Within sX-LDA, ordered Mg0.5Cd0.5S0.75Te0.25 (space group P3m1, no. 156) is found to have a theoretical band gap of 0.60 eV.
Within DFT-r2SCAN, a (010)-oriented surface of Ti6MoCo5 intermetallic (space group Cmmm, no. 65) (6.3 Å thick) is found to have a surface energy σ of 2.19 J m-2.